Calculated properties

| Crystal | System | Method | Remark | log10 of the ratio of the uptake rate on Ru(0001) to that on Si₂N₂O at 150 °C | log10 of the ratio of the uptake rate on Ru(0001) to that on Si₂N₂O at 250 °C | log10 of the ratio of the uptake rate on Ru(0001) to that on Si₂N₂O at 350 °C |
|---|---|---|---|---|---|---|
| bare Ru(0001) versus amorphous Si2N2O with 1.7 NH2, 3.4 OH and 3.4 NH per nm² | initial uptake of tricarbonyl(trimethylenemethane)ruthenium after the inhibitor (dimethylamino)trimethylsilane (100 Pa; a layer with a one-molecule gap in each cell wherever it stays), precursor gas at 10 Pa | transition-state theory on optB88-vdW//r2SCAN+rVV10 (no better than guessing on published processes) | r2SCAN+rVV10 missed its lab check on sticking probabilities; first steps on ideal surfaces, not a film's selectivity; one patch of a glass that a learned potential made; the slab has a lower form; this approach missed its lab check on selectivity; uptake on Ru(0001) may be too high; uptake on Si2N2O may be too low | 17.0 | 14.5 | 12.8 |